First-principles data

Ga2NiSe4 in #121, (001)-plane biaxial strain: -0.5% / DFT-PBE / theoretical band gap 0.0 eV
In in #139 / rSCAN / density of states within about 0.2 eV of the Fermi level 0.417 states/eV per atom / mean Fermi velocity 15.94 10⁵ m/s
GaAl2NP2 in #156, external pressure of 3 GPa / r2SCAN0 / theoretical band gap 1.2 eV
Zr2Hf2CN3 in #160 / DFT-PBEsol / volume 12 Å³ per atom